Simulation summary

r2SCAN's bands fitted to HSE06's (with spin-orbit coupling) predicts that LuAgCd3Se5 [#156] (temperature: 300, bands: hse06, carriers: electrons, doping: 19) has a HSE06 band gap of the underlying bands, including spin–orbit coupling of 1.44 eV.

r2SCAN's bands fitted to HSE06's (with spin-orbit coupling) gives γ-magnesium orthogermanate (temperature: 300, bands: hse06, carriers: electrons, doping: 19) a HSE06 band gap of the underlying bands, including spin–orbit coupling of 5.24 eV.

r2SCAN's bands fitted to HSE06's (with spin-orbit coupling) predicts that InTiTaO6 [#14] has a HSE06 band gap of the underlying bands, including spin–orbit coupling of 5.03 eV.

r2SCAN's bands fitted to HSE06's (with spin-orbit coupling) predicts that NaLuSe2 [#166] has a HSE06 band gap of the underlying bands, including spin–orbit coupling of 2.54 eV.

r2SCAN's bands fitted to HSE06's (with spin-orbit coupling) predicts that Ga2Al4O9 [#15] (temperature: 300, bands: hse06, carriers: holes, doping: 19) has a HSE06 band gap of the underlying bands, including spin–orbit coupling of 6.27 eV.

r2SCAN's bands fitted to HSE06's (with spin-orbit coupling) predicts that KGaSbH [#31] (temperature: 300, bands: hse06, carriers: electrons, doping: 19) has a HSE06 band gap of the underlying bands, including spin–orbit coupling of 1.53 eV.

r2SCAN's bands fitted to HSE06's (with spin-orbit coupling) gives K2In2SnO6 [#12] a HSE06 band gap of the underlying bands, including spin–orbit coupling of 3.86 eV.

r2SCAN's bands fitted to HSE06's (with spin-orbit coupling) predicts that SrAlSiH [P3m1] has a HSE06 band gap of the underlying bands, including spin–orbit coupling of 1.12 eV.

r2SCAN's bands fitted to HSE06's (with spin-orbit coupling) predicts that KNaNb2N4 [#82] (temperature: 300, bands: hse06, carriers: holes, doping: 19) has a HSE06 band gap of the underlying bands, including spin–orbit coupling of 3.43 eV.

r2SCAN's bands fitted to HSE06's (with spin-orbit coupling) gives BaPb3Ti4O12 [#107] (temperature: 300, bands: hse06, carriers: holes, doping: 19) a HSE06 band gap of the underlying bands, including spin–orbit coupling of 3.18 eV.

r2SCAN's bands fitted to HSE06's (with spin-orbit coupling) gives La2AsH3 [#164] (temperature: 300, bands: hse06, carriers: holes, doping: 19) a HSE06 band gap of the underlying bands, including spin–orbit coupling of 1.48 eV.

r2SCAN's bands fitted to HSE06's (with spin-orbit coupling) gives zinc-blende cadmium(II) telluride (temperature: 300, bands: hse06, carriers: electrons, doping: 19) a HSE06 band gap of the underlying bands, including spin–orbit coupling of 1.19 eV.